DFT results

Formula	Symmetry	System	Theory	Remark	Result
B2 RuAl	Pm-3m	-	LAK	without LO-TO splitting	highest phonon wavenumber at q = 0 (without LO–TO splitting) 315 cm-1
HgSSeZn	R3m	under biaxial strain of +1% in the (0001) plane	Stillinger-Weber (force field)	-	strain energy 1.843 meV per atom; mean in-plane stress σ∥ (positive = tensile) 1.229 GPa
O8Ti3Zr	P-4m2	under biaxial strain of -3.6% in the (110) plane	GFN1-xTB (tight binding)	-	electron effective mass m* 1.18 m0
RuO4 (ruthenium tetroxide)	C2/c	+1.5% biaxial strain in (100), no Poisson relaxation	LDA	-	electron effective mass m* 2.67 m0